First-principles data

NbIrCoAl (P4mm, #99) by PBEsol => volumetric mass density 11.40 g cm⁻³, average nearest-neighbor distance 2.540 Å, a 2.838 Å, c lattice constant 6.705 Å, ⟨d⟩ from the Nb site to its 14 NNs 2.843 Å
ordered Sn0.5Si0.5O2 (C2/m, #12) by PBEsol => volumetric mass density 5.856 g cm⁻³, average nearest-neighbor distance 1.856 Å, a 8.875 Å, unit-cell parameter b 5.921 Å, c lattice constant 9.102 Å, conventional unit cell angle β 91.30 °